DFT results

We ran PBEsol on amorphous PtAl2 (melt-quenched) (remark: a learned potential made the glass) and found that its separation of the closest pair of Pt atoms is 2.71 angstrom, its shortest Pt–Al distance is 2.36 angstrom and its separation of the closest pair of Al atoms is 2.54 angstrom.